{"compound": "Si3C2Ge", "space_group": "Imm2", "method": "PET-OMAD-S (machine-learned potential)", "atomic volume [Å³ per atom]": 13}
{"compound": "tetragonal RuFe2Ni", "space_group": "P4/mmm, No. 123", "method": "PET-OMat-S (machine-learned potential)", "elastic stiffness constant C44 [GPa]": 90.09}